r²SCAN gives Sr₂ZnO₃ (Immm) a stiffness matrix element C11 of 155 GPa, a stiffness matrix element C12 of 48.6 GPa, a stiffness matrix element C13 of 42.1 GPa, a stiffness matrix element C22 of 177 GPa, a stiffness matrix element C23 of 118 GPa and a stiffness matrix element C33 of 203 GPa.
r2SCAN+rVV10 predicts that KBaBi (P6₃/mmc) has a stiffness matrix element C11 of 42.9 GPa, a stiffness matrix element C12 of 23.6 GPa, a stiffness matrix element C13 of 8.5 GPa, a stiffness matrix element C33 of 45.3 GPa and a stiffness matrix element C44 of 16.0 GPa.
r2SCAN+rVV10 predicts that C₁₀H₁₀K₂O₈S₂ (P2₁/c) has a stiffness matrix element C46 of 3.3 GPa.
r²SCAN gives SrPt2In5 (Immm) a stiffness matrix element C44 of 33.9 GPa, a stiffness matrix element C55 of 30.6 GPa and a stiffness matrix element C66 of 39.9 GPa.